Computed values

According to r²SCAN, a neutral Mg vacancy (6-fold site) in Mg5AuZn2 (Fmmm) (32-atom cell, from the pure elements) has an E_f of 0.80 eV.